Simulation summary

When NdOBr (neodymium oxide bromide) (space group Cmme, No. 67) is calculated with PBE0, the largest atomic spin magnetic moment is 2.837 μB.

We ran rSCAN on Al<sub>7</sub>Cu (space group P-6m2, No. 187) and found that its near-Fermi-level density of states (DOS, window half-width ≈ 0.2 eV) is 0.414 states/eV per atom.

We ran PBEsol on As<sub>3</sub>Cr<sub>2</sub>Hg<sub>4</sub>I<sub>3</sub> (space group Pm, No. 6) (spin polarization neglected) and found that its mass density is 7.828 g/cm³ and its mean nearest-neighbour (NN) spacing is 2.517 Å.

We ran LAK on HfTa3 (space group Cmmm) (+3% uniaxial strain along [001]) and found that its near-Fermi-level density of states (DOS, window half-width ≈ 0.2 eV) is 1.379 states/eV per atom.

We ran PBEsol on SiSnW (space group Cmcm, No. 63) (cell parameters taken from WGeSi) and found that its calculated band gap is 0.0 eV.

We ran revPBE on Rb4PCl (space group P-6m2, hexagonal) (at 2 GPa) and found that its calculated band gap is 0.3 eV.

We ran PBE on BiO<sub>7</sub>Ti<sub>8</sub> (space group Cmmm, No. 65) (under biaxial strain of +2.4% in the (001) plane) and found that its near-Fermi-level density of states (DOS, window half-width ≈ 0.4 eV) is 0.577 states/eV per atom, its spin polarisation near the Fermi level is 12.28 %, its largest atomic spin magnetic moment is 0.227 μB and its average in-plane normal stress (+ tensile, − compressive) is 6.528 GPa.

When Li4NbO4 (space group I4/m) (+1% uniaxial strain along [100]) is calculated with PBE, the calculated band gap is 0.0 eV.

When TiSiO<sub>4</sub> (titanium orthosilicate) (space group F-43m, No. 216) (input structure in space group F-43m) is calculated with PBE+U, the K<sub>0</sub> is 107 GPa.

We ran LDA on lithium tetrabromogallate (LiGaBr4) (space group Cmmm) (on the lattice of LiAlBr4) (remark: doubtful) and found that its electron effective mass m* is 0.26 m0.

We ran PBE+D3(BJ) on Li<sub>2</sub>NbPS<sub>6</sub> (space group R3, No. 146) (+2% strain applied along the [1-100] axis) (remark: doubtful) and found that its m<sub>h</sub>* (harmonic average over directions) is 1.307 m0.

When orthorhombic FeCoTe2 (space group Imm2, No. 44) is calculated with r2SCAN, the magnetic moment is 0.9 Bohr magnetons per atom.

We ran MACE-MPA-0 (machine-learned potential) on an atomically thin sheet of NbSe<sub>8</sub>Ta<sub>3</sub> and found that its E<sub>form</sub> is -0.8 eV/atom.

When Na2LiAg2F5 (space group Imm2) (at 12 GPa) is calculated with PBE, the calculated band gap is 0.8 eV.

When InGaO3 (space group Cm) (-0.75% uniaxial strain along [010]) is calculated with PBE0@PBE, the calculated direct band gap is 3.857 eV. Experiment gives unstrained InGaO3 (β-Ga2O3 type, C2/m) a band gap of 3.3 eV (approximate).

We ran PBE+U on O<sub>6</sub>PbSrTi<sub>2</sub> (space group P4mm, No. 99) (remark: doubtful) and found that its m<sub>h</sub>* (harmonic average over directions) is 1.543 m0.

When Ba2GaFeO4F2 (space group I4/mmm) (on the lattice of Ba2ScGaO4F2) is calculated with PBEsol (remark: doubtful), the near-Fermi-level density of states (DOS, window half-width ≈ 0.2 eV) is 0.256 states/eV per atom and the spin polarisation near the Fermi level is -61.29 %.

We ran PBEsol on Ba<sub>3</sub>O<sub>9</sub>Ti<sub>2</sub>Zr (space group P4mm, No. 99) (pressurized to 5 GPa) and found that its volume change is -2.847 %.

When tetragonal Cs2CuAlCl6 (space group P4/mmm, No. 123) is calculated with PBE, the E<sub>form</sub> is -1.5 eV/atom.

We ran PBE on NiV<sub>2</sub> (space group Fm-3m, No. 225) (remark: without LO-TO splitting) and found that its highest phonon wavenumber at q = 0 (without LO–TO splitting) is 226 1/cm.

When TaMo3As4 (space group Cmc21) (+6.75% shear strain between [001] and [010]) is calculated with r2SCAN, the mean nearest-neighbour (NN) spacing is 2.521 Å, the shortest As–neighbor distance in the first coordination shell is 2.481 Å and the d<sub>max</sub> from As to its first coordination shell is 3.057 Å.

We ran PET-OMat-S (machine-learned potential) on IrPtSi<sub>2</sub> (space group Pmc2<sub>1</sub>, No. 26) and found that its volume per atom is 15 Å³ per atom.

When Lu<sub>2</sub>ScTl<sub>9</sub> (space group P-3m1, No. 164) is calculated with PET-MAD-S 1.6 (machine-learned potential), the K<sub>0</sub> is 51 GPa.

When GeSn (space group P6<sub>3</sub>mc, No. 186) is calculated with RPBE (remark: doubtful), the near-Fermi-level density of states (DOS, window half-width ≈ 0.2 eV) is 0.034 states/eV per atom.

When AsPSnZn (space group Pmm2, No. 25) (-1% strain applied along the [010] axis) is calculated with PET-OMat-S (machine-learned potential), the frequency of the lowest Γ-point optical mode (negative values denote imaginary frequencies) is 67.42 1/cm.

When As<sub>2</sub>In<sub>4</sub>PSb (space group Cm, No. 8) is calculated with PET-MAD-S 1.6+D3(BJ) (machine-learned potential), the Debye temperature from elastic wave velocities is 228.7 K.

We ran PET-OMAD-S (machine-learned potential) on Ga3In2P5 (space group R3m) and found that its G<sub>H</sub> is 35.80 GPa, its isotropic Young's modulus in the Voigt–Reuss–Hill (VRH) scheme is 92.01 GPa, its VRH Poisson's ratio is 0.285, its H<sub>V</sub> (empirical estimate) is 5.406 GPa, its longitudinal sound velocity v<sub>l</sub> (polycrystalline) is 5.181 km s⁻¹ and its transverse sound velocity v<sub>t</sub> of the polycrystalline aggregate is 2.840 km s⁻¹.

When Mg2Pb3Se5 (space group I4/mmm) (+0.8% uniaxial strain along [100]) is calculated with PBE, the c-axis lattice parameter is 29.40 Å, the mass density is 6.551 g/cm³, the mean nearest-neighbour (NN) spacing is 2.796 Å, the shortest Mg–neighbor distance in the first coordination shell is 2.635 Å, the d<sub>max</sub> from Mg to its first coordination shell is 3.032 Å and the average lateral strain is -0.226 %.

When Nb8CN7 (space group C2/m) is calculated with PET-OMAD-S (machine-learned potential), the volume per atom is 10 Å³ per atom.

We ran PBEsol on BiClLiP (space group Pmn2<sub>1</sub>, No. 31) and found that its volume per atom is 23 Å³ per atom.

We ran PBE on In2AuSb3 (space group P-3m1) (remark: doubtful: it includes the strain energy of another functional's geometry) and found that its E<sub>form</sub> is 0.0 eV/atom.

When Cl<sub>2</sub>K<sub>5</sub>N (space group P4/mmm, No. 123) is calculated with SevenNet-0 (machine-learned potential), the volume per atom is 40 Å³ per atom.